crystal	case	method	remark	work function with the adsorbate present [eV]
TaN(100) (cubic, clean, distorted)	reacted trisilylamine (split into SiH2 (on N and Ta), 3 × H (on Ta) and H4NSi2 (on N and Ta)), surface coverage 0.65 nm⁻²	r2SCAN on r2SCAN+rVV10 geometries	the thin slab distorts; the surface is metastable, as it has a lower form; other products may be lower	3.89
clean (111) surface of copper	intact adsorbed SiMe3(NMe2), surface coverage 1.14 nm⁻²	r2SCAN on r2SCAN+rVV10 geometries	-	3.53
Mo(110)-(2×1) with 0.5 ML of O in threefold hollow sites	intact adsorbed MeSO3H, surface coverage 0.89 nm⁻²	r2SCAN on r2SCAN+rVV10 geometries	at best metastable, as a reacted form is lower	4.90
clean (111) surface of iridium	intact adsorbed O2, surface coverage 0.98 nm⁻²	r2SCAN on r2SCAN+rVV10 geometries	-	5.80
clean (0001) surface of ruthenium	intact adsorbed AlMe2Cl, surface coverage 0.99 nm⁻²	r2SCAN on r2SCAN+rVV10 geometries	at best metastable, as a reacted form is lower	4.35
clean NiAl(110)	intact adsorbed SiH2Cl2, surface coverage 1.08 nm⁻²	r2SCAN on r2SCAN+rVV10 geometries	partly dissociated, with a bond stretched by over 18%	4.96
pristine NiSi(010) in the Pnma setting with b as the smallest lattice parameter	adsorbed atomic N, surface coverage 0.89 nm⁻²	r2SCAN on r2SCAN+rVV10 geometries	the thin slab distorts; the surface is metastable, as it has a lower form	4.88
bare Co(0001)	intact adsorbed acetylacetone (enol), coverage 1.19 per nm²	r2SCAN on r2SCAN+rVV10 geometries	-	3.97
TiN(111) with a mixed O/OH termination (O:OH = 2:1) filling all sites of the next N layer	adsorbed product of the step O-H* + MoO2Cl2 → O-MoO2Cl* + HCl, surface coverage 1.08 nm⁻²	r2SCAN on r2SCAN+rVV10 geometries	an idealized termination; the product may have lower forms	4.73
clean (111) surface of rhodium	reacted BuSH (split into C4H9S (on Rh) and H (on Rh)), surface coverage 1.01 nm⁻²	r2SCAN on r2SCAN+rVV10 geometries	other products may be lower	4.09
clean RuAl(110)	intact adsorbed MeNH2, surface coverage 1.00 nm⁻²	r2SCAN on r2SCAN+rVV10 geometries	-	3.81
clean (110) surface of tungsten	reacted PH3 (split into HP (on W) and 2 × H (on W)), surface coverage 0.88 nm⁻²	r2SCAN on r2SCAN+rVV10 geometries	other products may be lower	4.64
clean CoSi2(111) with the surface stacking sequence Si/Co/Si	reacted W(CO)6 (split into C5O5W (on Co and Si) and CO (on Co)), surface coverage 0.91 nm⁻²	r2SCAN on r2SCAN+rVV10 geometries	other products may be lower	5.38
bare Al(111)	reacted HCl (split into Cl (on Al) and H (on Al)), coverage 0.91 per nm²	r2SCAN on r2SCAN+rVV10 geometries	other products may be lower	4.76